Computed values

- ordered Ba0.5Sr0.5Bi2O6 in C2/m, no. 12: vdW-DF (remark: doubtful: it includes the strain energy of another functional's geometry) energy of mixing from SrBi2O6 and BaBi2O6 in the P-31m structure 5.028 meV/atom
- Ge4 Ta3 Ti3 in C2, no. 5: LDA density of states within about 0.4 eV of the Fermi level 0.409 states/eV per atom
- Pd1 Ti1 in P4/mmm, no. 123, cobalt at the palladium position (Co(Pd)), 1 in 16: PBEsol substitution energy 0.72 eV
- Al5 As3 In2 P4 in R3m, no. 160, neutral indium monovacancy (V(In)) (site 2 of 2), 42-atom cell: MS1 theoretical gap between filled and empty levels 0.000 eV